Within PBE0-D3(BJ)//ωB97X-D3(BJ), the gas-phase dissociation GeMe2(OMe) → GeMe(OMe) + CH3 (remark: not checked against measurements) is found to have a bond dissociation energy D_0 of 1.60 eV.
The reaction C4H10O3P* + H2 → BuPO3H2 + H* at a full inhibitor layer of butylphosphonic acid (bound by BuPO3H2 + OH* → PC4H10O3* + H2O; 3.4 per nm²) on amorphous TiO<sub>2</sub> surface with an OH density of 4.1 nm⁻² (1.46 nm² surface unit cell, gas-phase pressure of 10 Pa) was studied in transition-state theory on rev-vdW-DF2//r²SCAN+rVV10 (remark: r2SCAN+rVV10 missed its lab check on layers' densities and losses; a lower path may exist; no saddle was found; one patch of a glass that a learned potential made), where its log10 of the fraction of impinging molecules that react at 250 °C equals -25.7.
Within RPBE + harmonic transition-state theory on rescaled rev-vdW-DF2 geometries and vibrations, H diffusion toward the bulk at the Mo(110) surface (the most weakly bound atom of an adsorbed layer of 14.3 H atoms/nm² (8 per cell), with the others left on the surface, from its most stable site up to 2.15 Å deep to that 2.15 to 4.3 Å deep, no tunneling) (remark: not checked against measurements) is found to have a log₁₀[k(200 °C)/s⁻¹] of 8.9, a log₁₀[k(300 °C)/s⁻¹] of 9.7 and a log₁₀[k(400 °C)/s⁻¹] of 10.2.
Within PBEsol ΔSCF on r²SCAN+rVV10 geometries, a C atom (in C2H6N; bonded to 3 H and N; one of 2 alike) of reacted SiH3(NMe2) (split into SiH3 (on Si) and C2H6N (on Si)) on pristine p(2×2)-reconstructed Si(100) with buckled dimers (at a coverage of 0.85/nm²) (remark: not checked against measurements; other products may be lower) is found to have a core-level C 1s binding-energy shift (relative to C bonded to 3 H and N in gaseous SiH3(NMe2)) of -1.07 eV.